Simulation summary

## Mn3S4 [I41/amd]
r2SCAN meta-GGA results
enthalpy of formation: -0.95 eV/atom

## Na4CuMn5O10 [P-1]
r2SCAN meta-GGA results
calculated direct band gap: 0.94 eV